Computed values

## barium mercury tantalum oxide (Ba3HgTa2O9) in P-3m1
r2SCANh results
calculated VBM–CBM gap: 4.5 eV